HSE06 gives IrYLa$_{2}$O$_{7}$ (space group Ama2) (remark: doubtful: it includes the strain energy of another functional's geometry) a ΔH$_{f}$ of -2.7 eV/atom.
PBEsol+DMFT gives a neutral In vacancy (site 1 of 2) in Rh4NiZnIn2 (space group P4/mmm) (32-atom cell) a maximum dynamically screened moment of a d shell in the paramagnetic state of 0.699 μB and a maximum equal-time d-shell moment of 1.186 μB.
r2SCAN gives a (110)-oriented surface of Ag$_{5}$La$_{4}$Sr (space group P4/mmm) (10.7 Å film) (remark: doubtful: the cells may differ in a second way, such as a distortion that only some of them made, so their differences needn't come from the stated change) a γ$_{surf}$ of 0.8 J/m².
r2SCAN gives ordered Ge$_{0.75}$Si$_{0.25}$ (space group R3m) a lattice parameter a of 3.966 Å and a cell length c of 77.70 Å.
HSE06 gives a (110)-oriented surface of Sb$_{6}$S$_{2}$Te$_{7}$ (space group C2/m) (8.2 Å film) an ionization energy of 5.3 eV.
HSE06+D3 predicts that an atomically thin sheet of BiSF (space group P3m1) (2 layers) has a cleavage energy E$_{cl}$ of 0.3 J/m².
HSE06 gives a (010) film of Mn2Ir (about 7 Å thick) (remark: not the ground state) a mean density of states in a window of roughly ±0.2 eV centred on E$_{F}$ of 0.404 states/eV per atom, a spin polarization near E$_{F}$ of -6.86 % and a max. atomic spin moment m$_{s}$ of 4.224 μB.
PBEsol gives a (001)-oriented surface of PbLa (space group I4$_{1}$/amd) (22.1 Å film) a γ$_{surf}$ of 0.6 J/m².
LAK predicts that Mo$_{2}$Hf$_{2}$C$_{3}$Si (space group P3m1) has a mean density of states in a window of roughly ±0.4 eV centred on E$_{F}$ of 0.411 states/eV per atom.
HSE06 gives a (101)-cut slab of Al$_{3}$PtRu$_{2}$ (about 11 Å thick ({310} on the underlying cubic axes), with Ge for the outermost Al) an E$_{vac}$ − E$_{F}$ of 4.4 eV.
r2SCAN predicts that Te substituting for Se in Cd4AsSe2I (space group I-42m) (1 in 8) has a substitution energy E$_{sub}$ of 0.4 eV.
HISS predicts that a (11$\bar{2}$0)-oriented surface of CaSrNCl (space group R3m) (3.7 Å film) has a calculated E$_{gap}$ of 1.9 eV.
PBEsol gives a (101)-oriented surface of Ir$_{3}$Ge (space group I4/mcm) (6.6 Å film) a mean density of states in a window of roughly ±0.2 eV centred on E$_{F}$ of 0.932 states/eV per atom.
revTPSS gives a (100)-oriented surface of CdPb$_{4}$S$_{5}$ (space group Immm) (8.2 Å film) (remark: doubtful: the cells may differ in a second way, such as a distortion that only some of them made, so their differences needn't come from the stated change) an electron affinity χ of 3.2 eV.
LDA gives Cu2SnTe3 (space group Cm) a mean density of states in a window of roughly ±0.4 eV centred on E$_{F}$ of 0.241 states/eV per atom.
EAM (force field) gives PtPd$_{7}$W (space group Imm2) a shear modulus (VRH average) of 44.66 GPa, a Hill-averaged Young's modulus of 124.2 GPa, an ω$_{max}$(Γ) of the simulation cell of 186.2 cm^-1, a mixing energy relative to WPt$_{8}$ and WPd$_{8}$ in the I4/mmm structure of 11.03 meV per atom, a Poisson's ratio (Hill) of 0.391 and a polycrystalline P-wave velocity of 4.255 km/s.
HISS+SOC predicts that a (11$\bar{2}$0)-oriented surface of NbLiO$_{2}$ (space group R3m) (7.2 Å film) has an ionization energy of 3.6 eV.
PBEsol gives ordered Na$_{0.5}$Li$_{0.5}$O (space group P$\bar{6}$m2) a volume per atom of 11 Å3/atom.
PBEsol predicts that Ag4CuAuV2Te8 (space group I-4m2) has a calculated E$_{gap}$ of 0.5 eV.
r2SCAN gives the point defect Si$_\text{C}$ (site 2 of 2) in Ga$_{2}$Hf$_{5}$C$_{3}$ (space group C2/m) (1 in 9) a mean density of states in a window of roughly ±0.4 eV centred on E$_{F}$ of 0.270 states/eV per atom.
r²SCAN+rVV10 predicts that the (110) surface of TiAuAl (space group I4mm) (8.3 Å film) has a calculated E$_{gap}$ of 0.0 eV.
GAM gives the point defect V$_\text{Zn}^{0}$ in Zn$_{3}$Rh$_{2}$Y (space group P6/mmm) (36-atom cell, from the pure elements) (remark: doubtful: it includes the strain energy of another functional's geometry) an E$_{f}$ of 1.8 eV.
r²SCAN+D3(BJ) predicts that the point defect Bi$_\text{Sn}$ (next to 6 S) in SnZrS$_{2}$Te$_{2}$ (space group P3m1) (1 in 8) has a substitution energy E$_{sub}$ of 0.4 eV.
r2SCAN gives CuAg$_{5}$Sc$_{6}$ (space group Immm) a lattice parameter a of 4.793 Å, a b-axis lattice constant of 6.770 Å and a cell length c of 14.37 Å.
PBEsol predicts that La substituting for U in U2Co2In (space group P4/mbm) (1 in 12) has a substitution energy E$_{sub}$ of -0.4 eV.
HSE12 gives a (110)-oriented surface of In$_{3}$Zr$_{5}$ (space group Fmmm) (7.6 Å film) an E$_{vac}$ − E$_{F}$ of 4.2 eV.
HSE06 gives the point defect Hf$_\text{Zr}$ in W$_{4}$NbZr (space group F$\bar{4}$3m) (1 in 4) a mean density of states in a window of roughly ±0.4 eV centred on E$_{F}$ of 0.371 states/eV per atom.
LDA gives a (001)-oriented surface of Ni$_{6}$PdCo$_{2}$ (space group C2/m) (7.1 Å film) a mean density of states in a window of roughly ±0.2 eV centred on E$_{F}$ of 1.631 states/eV per atom, a spin polarization near E$_{F}$ of -77.78 % and a max. atomic spin moment m$_{s}$ of 1.682 μB.
HSE06 predicts that Er substituting for Ag in chalcopyrite AgAlS2 (1 in 8) (remark: doubtful) has a net spin magnetisation per cell of 2.001 μB and a max. atomic spin moment m$_{s}$ of 2.051 μB.
PET-OMat-S (machine-learned potential) gives a (001)-oriented surface of PtMo$_{5}$Nb$_{6}$ (space group Immm) (6.8 Å film) a γ$_{surf}$ of 2.8 J/m².
PBEsol gives Ir$_{8}$Fe$_{3}$ (space group C2/m) a lowest zone-center optical phonon frequency (negative if imaginary) of 76.92 cm^-1.
PET-OMat-S+D3(BJ) (machine-learned potential) predicts that the point defect V$_\text{S}^{0}$ (site 1 of 2) in TeS (space group P2$_{1}$2$_{1}$2$_{1}$) (32-atom cell, S-rich) has an E$_{f}$ of 0.4 eV.